DFT results

- C54 TiGe₂ (Fddd), -3% uniaxial strain parallel to [010]: PET-MAD-S 1.6 (machine-learned potential) elastic strain energy 7.764 meV/atom, uniaxial normal stress (compression negative) -5.396 GPa
- cubic TiS2 (Fd-3m), +2% biaxial strain in the (110) plane: DFT (LDA) elastic strain energy 5.466 meV/atom, mean biaxial stress (tension positive) 2.373 GPa
- Hg₂Cd₆S₇Se (P3m1), biaxial ε_∥ = +2%, (112̄0) plane: DFT-r2SCAN elastic strain energy 4.765 meV/atom, mean biaxial stress (tension positive) 1.592 GPa
- M-GdNbO₄, ε_biax = +3% in the (001) plane, all other strains zero: SevenNet-0 (machine-learned potential) elastic strain energy 16.51 meV/atom, mean biaxial stress (tension positive) 6.083 GPa
- D022 NbPd₃, ε_biax = +2.4% in the (001) plane, all other strains zero: PET-MAD-S 1.6 (machine-learned potential) elastic strain energy 20.99 meV/atom, mean biaxial stress (tension positive) 8.627 GPa
- cubic perovskite TlNiF₃ (Pm3̄m), biaxial ε_∥ = -1%, (110) plane: DFT-HSE06 elastic strain energy 1.242 meV/atom, mean biaxial stress (tension positive) -1.446 GPa
- Hf2TiPd4P4 (Pm), -1.5% uniaxial strain along [001]: DFT-PBEsol elastic strain energy 2.686 meV/atom, uniaxial normal stress (compression negative) -3.611 GPa
- Si-III, +3% strain along the [110] axis, no transverse cell relaxation: DFT-HSE06 elastic strain energy 9.516 meV/atom, uniaxial normal stress (compression negative) 5.495 GPa
- epsilon-MoO₃, +1.5% uniaxial strain parallel to [100]: r2SCAN+rVV10 elastic strain energy 1.115 meV/atom, uniaxial normal stress (compression negative) 2.073 GPa
- L12 PdCu3 (Pm-3m), +0.75% uniaxial strain along [110]: DFT-r2SCAN elastic strain energy 0.284 meV/atom, uniaxial normal stress (compression negative) 1.099 GPa
- Hg₂Cd₃Te₅ (R3m), ε_biax = +2% in the (112̄0) plane, all other strains zero: DFT-PBEsol elastic strain energy 7.203 meV/atom, mean biaxial stress (tension positive) 1.721 GPa
- TiMoMn4 (F-43m), -0.8% biaxial strain in the (001) plane: DFT-PBEsol elastic strain energy 1.439 meV/atom, mean biaxial stress (tension positive) -2.258 GPa
- ErP (Fm3̄m), biaxial ε_∥ = +3.6%, (110) plane: PET-OMat-S (machine-learned potential) (remark: not the ground state) elastic strain energy 30.35 meV/atom, mean biaxial stress (tension positive) 5.848 GPa
- NaLiB2C2 (P-6m2), +3% uniaxial strain along [0001], other dimensions held: CHGNet 0.3.0 (machine-learned potential) elastic strain energy 2.821 meV/atom, uniaxial normal stress (compression negative) 3.810 GPa
- hcp Al (P63/mmc), +1.8% shear strain between [0001] and [11-20]: MEAM (force field) elastic strain energy 0.452 meV/atom, shear stress 0.482 GPa
- In₃GaAs₂Sb₂ (Fmm2), biaxial ε_∥ = +0.75%, (001) plane: DFT-PBEsol elastic strain energy 0.576 meV/atom, mean biaxial stress (tension positive) 0.531 GPa